RPBE//rev-vdW-DF2 predicts that the formation of Sc(CH$_3$CH(CH$_2$)CH$_3$)I2* and Al(CH$_3$CH(CH$_2$)CH$_3$)2I* from ScI$_2$* and Al(CH$_3$CH(CH$_2$)CH$_3$)3I* on the Al/Sc-terminated Al$_3$Sc(111) slab (remark: an adsorbate has partly split; the saddle is only one stage's, and another may be higher; the barrier may be too low, as DFT didn't follow the whole path; DFT didn't follow the whole path) has an E$_{act}$ vs. separately adsorbed reactants of 0.42 eV.
RPBE//r2SCAN+rVV10 gives the reaction Hf* + NH3(g) → Hf(NH3)* at a top Hf atom (originally bonded to 6 F) on (100) surface of HfF$_4$ (cell area 1.52 nm²) (remark: not checked against measurements) an energy change on ligand uptake of -0.90 eV.
r2SCAN-D4/SMD//B3LYP-D4 gives the aqueous cleavage of the Si-O bond of Si(CH2Cl)(OH)2-OSiH3 (a cluster model of a low-k film or a silane's monolayer) by acid hydrolysis with H3O⁺ (3 additional explicit water molecules, 1 M etchant, associative mechanism) (remark: this method missed its lab check; in ωB97M-V/SMD it lies below a neighboring minimum, so is no barrier from that side; probably too high, as the hydronium must stay beside the bond) a relative Gibbs energy of TS1 (Si-O bond forming and H transfer, 25 °C, separated reactants taken as zero) of 82.7 kJ mol⁻¹.
r2SCAN+rVV10 predicts that one H2 molecule on free-standing monolayer 1H-WSe2 with two Se vacancies, one in each face and as close as they can be (at its physisorption site) (remark: the molecule can also react with the sheet) has a H-H bond length in the molecule of 0.745 Å, a maximum displacement d$_{max}$ of any atom in the sheet of 0.00 angstrom and a total magnetization of 0.00 Bohr magnetons.